* ScV$_{2}$B$_{6}$ [P6/mmm], vanadium-site Nb (Nb$_{V}$), substitution level 1/12: GGA-PBEsol substitution energy E$_{sub}$ -0.1 eV
* Hf$_{2}$WTiO$_{8}$ [Imm2]: LDA electronic density of states near the Fermi level (within about 0.4 eV) 0.454 states/eV per atom, spin polarisation near the Fermi level 24.34 %, maximum local spin moment 0.830 μ_B
* Cd$_{7}$ZnSe$_{5}$Te$_{3}$ [P3m1], neutral antisite Te on the Cd sublattice (Te$_{Cd}$) (site 7 of 7), 48-atom cell, chemical potentials of the pure elements: MACE-MPA-0 (machine-learned potential) formation enthalpy 2.3 eV
* Ca$_{2}$Ni$_{4}$CuGe$_{3}$ [P$\bar{4}$m2], neutral vacancy on the Ni sublattice (V$_{Ni}$) (site 1 of 3), periodic cell with 30 atoms: HSE electronic density of states near the Fermi level (within about 0.4 eV) 0.447 states/eV per atom
* Hf$_{4}$InGaN$_{2}$ (11$\bar{2}$0) surface [P$\bar{6}$m2], 8.0-Å-thick slab: HSE calculated band gap 0.0 eV
* Li12TaBi3O16 [R3m]: SCAN (remark: doubtful: it includes the strain energy of another functional's geometry) ΔE$_{mix}$ vs. I$\bar{4}$3m Li$_{3}$BiO$_{4}$ and I$\bar{4}$3m Li$_{3}$TaO$_{4}$ -0.550 meV/atom
* La$_{6}$PtZn$_{5}$ [C2/m], neutral vacancy on the Zn sublattice (V$_{Zn}$) (next to 8 La, 2 Pt and 4 Zn), periodic cell with 36 atoms: GGA-PBEsol electronic density of states near the Fermi level (within about 0.4 eV) 0.915 states/eV per atom
* Ba3GeO5 [P-43m], Cs substituting for Ba, 1 in 12: MS-PBEl calculated largest energy gap near the Fermi level 2.548 eV, calculated HOMO-LUMO energy gap ΔE$_{HL}$ 0.303 eV